H_i in a-In-Ga-O (In:Ga = 1:1) by HSE06 (relaxed in HSE06) (remark: a learned potential made the glass; the activation energy is too high, to judge by measurements) => standard deviation across samples of the long-range diffusion barrier starting from the lowest-energy site, charge +1 0.11 eV
H_i in a-In-Zn-O (In:Zn = 1:1) by HSE06 (relaxed in HSE06) (remark: a learned potential made the glass; the activation energy is too high, to judge by measurements) => standard deviation across samples of the long-range diffusion barrier starting from the lowest-energy site, charge +1 0.12 eV
H interstitial in amorphous In-Ga-Zn-O (In:Ga:Zn = 1:1:4) by r2SCAN (remark: a learned potential made the glass; the activation energy is too high, to judge by measurements) => standard deviation across samples of the long-range diffusion barrier starting from the lowest-energy site, charge +1 0.11 eV
a-InGaZnO$_4$ with interstitial H by HSE06 (relaxed in HSE06) (remark: a learned potential made the glass; the activation energy is too high, to judge by measurements) => standard deviation across samples of the long-range diffusion barrier starting from the lowest-energy site, charge +1 0.16 eV
an O vacancy in amorphous In-Zn oxide (In:Zn = 2:1) by HSE06 (relaxed in HSE06) (remark: a learned potential made the glass; not checked against measurements) => standard deviation across samples of the long-range diffusion barrier starting from the lowest-energy site, charge +2 0.19 eV
oxygen vacancy in amorphous Ga–Zn–O (Ga:Zn = 5:1) by HSE06 (relaxed in HSE06) (remark: a learned potential made the glass; not checked against measurements) => standard deviation across samples of the long-range diffusion barrier starting from the lowest-energy site, charge +2 0.24 eV
H_i in a-In-Zn-O (In:Zn = 1:2) by r2SCAN (remark: a learned potential made the glass; the activation energy is too high, to judge by measurements) => standard deviation across samples of the long-range diffusion barrier starting from the lowest-energy site, charge +1 0.14 eV
H interstitial in amorphous In-Ga-Zn-O (In:Ga:Zn = 2:1:2) by HISS (remark: a learned potential made the glass; the activation energy is too high, to judge by measurements) => standard deviation across samples of the long-range diffusion barrier starting from the lowest-energy site, charge +1 0.24 eV
interstitial H in amorphous In-Ga oxide (In:Ga = 1:2) by r2SCAN (remark: a learned potential made the glass; the activation energy is too high, to judge by measurements) => standard deviation across samples of the long-range diffusion barrier starting from the lowest-energy site, charge +1 0.16 eV
interstitial H in amorphous Ga2O3 by r2SCAN (remark: a learned potential made the glass; the activation energy is too high, to judge by measurements) => standard deviation across samples of the long-range diffusion barrier starting from the lowest-energy site, charge +1 0.14 eV
an O vacancy in amorphous In-Ga oxide (In:Ga = 2:1) by r2SCAN (remark: a learned potential made the glass; not checked against measurements) => standard deviation across samples of the long-range diffusion barrier starting from the lowest-energy site, charge +2 0.22 eV
oxygen vacancy (V_O) in amorphous indium gallium zinc oxide with In:Ga:Zn = 4:1:1 by HSE06 (relaxed in HSE06) (remark: a learned potential made the glass; not checked against measurements) => standard deviation across samples of the long-range diffusion barrier starting from the lowest-energy site, charge +2 0.24 eV